Q: What does PBEsol on HSE06 geometries give for an interstitial hydrogen atom paired with an interstitial carbon atom in Si (charge 0, spin 1/2, about C1 symmetry, nucleus: Si with 4 Si at 2.33 to 2.36 Å, 3.69 Å from the atom with the most spin) (remark: the isotropic part lacks core polarization)?
A: The A_iso(²⁹Si) is -18.1 MHz and the b(²⁹Si) (A∥ = a + 2b) is -2.78 MHz.